Calculated properties

Compound; Symmetry; Functional; Result
AlPdCa; Pnma; r²SCAN; "imaginary part of the dielectric constant due to interband transitions at 3 eV 6.9; imaginary part of the dielectric constant due to interband transitions at 5 eV 3.8"
Pd7Sc3; C2/m; r²SCAN; "small-sphere absorption in water over the 400–700 nm range 11 μm²/μm³; small-sphere absorption in water over the 700–1350 nm range 5.4 μm²/μm³"
Cu2RhTi; I4/mmm; r²SCAN; volume 13.0 A^3/atom
matlockite-type GdOCl; -; r²SCAN; "elastic constant C11 164 GPa; elastic constant C12 55.7 GPa; elastic constant C13 61.0 GPa; elastic constant C33 83.5 GPa; elastic constant C44 34.4 GPa; elastic constant C66 66.9 GPa"